1. antiperovskite tetramanganese nitride: r2SCAN meta-GGA ΔEf -0.3 eV atom⁻¹; vs experiment: formation enthalpy -0.26279 eV/atom (298 K)